{"compound": "Be3N2", "system": "(10-10) film, about 7 Å thick, with manganese in place of the outermost beryllium", "method": "HISS", "highest spin magnetic moment among all atomic sites [Bohr magnetons]": 3.812}
{"compound": "UCoO4", "space_group": "Imma", "method": "TASK", "highest spin magnetic moment among all atomic sites [Bohr magnetons]": 2.727}
{"compound": "YMn3Al4O12", "space_group": "Im-3", "method": "DFT (PBEsol)", "remark": "not the ground state", "highest spin magnetic moment among all atomic sites [Bohr magnetons]": 3.647}
{"compound": "Ba2CaCr2O6", "space_group": "I4/mmm", "method": "DFT (PBEsol)", "highest spin magnetic moment among all atomic sites [Bohr magnetons]": 2.327}
{"compound": "CuCrS2 (11-20) surface", "space_group": "R3m", "system": "6.9 Å slab", "method": "DFT (PBEsol)", "highest spin magnetic moment among all atomic sites [Bohr magnetons]": 2.743}
{"compound": "Mg3VO4", "space_group": "Cmmm", "method": "EV93", "highest spin magnetic moment among all atomic sites [Bohr magnetons]": 2.494}
{"compound": "SrCuCo2F8", "space_group": "Cmmm", "method": "DFT (PBEsol)", "highest spin magnetic moment among all atomic sites [Bohr magnetons]": 2.728}
{"compound": "VPt2Se4Te2", "space_group": "C2/m", "method": "HSEsol", "highest spin magnetic moment among all atomic sites [Bohr magnetons]": 1.910}
{"compound": "Mn3Ir (111) surface", "space_group": "Pm-3m", "system": "4.1 Å slab", "method": "DFT (PBEsol)", "remark": "doubtful: the cells may be in different spin or electronic states, so their differences needn't come from the stated change", "highest spin magnetic moment among all atomic sites [Bohr magnetons]": 0.000}
{"compound": "Na2FeBr4", "space_group": "Cmmm", "method": "DFT (r2SCAN)", "highest spin magnetic moment among all atomic sites [Bohr magnetons]": 3.632}
{"compound": "BiMnSe3 (010) surface", "space_group": "P21/m", "system": "3.6 Å slab", "method": "DFT (r2SCAN)", "highest spin magnetic moment among all atomic sites [Bohr magnetons]": 3.774}
{"compound": "Cs2K2OsO4 (010) surface", "space_group": "C2/m", "system": "9.6 Å slab", "method": "DFT (PBEsol)", "highest spin magnetic moment among all atomic sites [Bohr magnetons]": 1.016}
{"compound": "CrVMoO7", "space_group": "P-1", "method": "DFT (PBEsol)", "highest spin magnetic moment among all atomic sites [Bohr magnetons]": 2.252}
{"compound": "YOCl", "space_group": "R-3m", "system": "S_Cl defect, 1-in-8 replacement", "method": "r2SCAN+D3(BJ)-ATM", "remark": "doubtful: differences from other cells or methods may come from unequal k-meshes, smearings or other settings", "highest spin magnetic moment among all atomic sites [Bohr magnetons]": 0.716}
{"compound": "InMnGaF6", "space_group": "P312", "system": "(11-20) surface, 10.9 Å film", "method": "r2SCAN+rVV10", "highest spin magnetic moment among all atomic sites [Bohr magnetons]": 4.428}
{"compound": "VAlO3 (100) surface", "space_group": "P21/m", "system": "4.9 Å slab", "method": "vdW-DF2", "remark": "not the ground state", "highest spin magnetic moment among all atomic sites [Bohr magnetons]": 1.748}